DFT results

La4Ti3O12 (R-3), Ag substituting for Ti (site 2 of 2), 1 in 6 by GGA-PBEsol -> total spin moment ms of the cell 1 μB, max. atomic spin moment ms 0.355 μB
Rb2VF2Cl4 (C2/m), (110) surface, 5.6 Å film by GGA-PBEsol -> total magnetic moment per atom 0.11 μB per atom
TiTaAl (P63/mmc), (10-10) surface, 7.9 Å film by r²SCAN+rVV10 -> D(E) averaged from about 0.2 eV below to about 0.2 eV above EF 0.832 states/eV per atom
In2CuAgAu2 (P-4m2, No. 115), neutral Au-on-Ag antisite (AuAg), 24-atom simulation cell by HSE -> D(E) averaged from about 0.4 eV below to about 0.4 eV above EF 0.321 states/eV per atom